DFT results

According to DFT-PBE, ordered NaTa$_{0.5}$Nb$_{0.5}$O$_3$ (#146) (+1.5% biaxial strain parallel to (0001), zero out-of-plane strain) (remark: doubtful: the k-points may have missed a band edge, or a crossing of bands) has an average electron effective mass of 3.05 m_0.

At the vdW-DF-cx level, lanthanum manganese oxide (#221) (pressure: 12 GPa) shows a net spin moment of 0.67 Bohr magnetons per atom.

At the DFT (LDA) level, ordered Cd$_{0.5}$Zn$_{0.5}$Ga$_2$O$_4$ (#216) ((110) biaxial strain, ε = -3.6%) shows a computed E$_g$ (direct) of 1.959 eV.

At the DFT-PBEsol level, Cu3Au-type TiZn$_3$ shows a B$_0$ of 114 GPa.